Calculated properties

gaseous YCl2(NHtBu), name: (tert-butylamido)dichloroyttrium by B2GP-PLYP-D3(BJ)//ωB97X-D3(BJ) (remark: not checked against measurements) => vertical IP 8.82 eV, adiabatic ionisation potential (AIP) for forming the rearranged cation 8.02 eV, EA_vert 0.86 eV, EA_adiab 1.00 eV, vertical photodetachment energy of the anion 1.36 eV
gaseous GeCl3(NMe2), name: trichloro(dimethylamino)germane by CCSD(T)//ωB97X-D3(BJ) (remark: not checked against measurements) => vertical IP 9.28 eV, adiabatic ionization energy 8.58 eV, EA_adiab 1.24 eV, vertical photodetachment energy of the anion 2.99 eV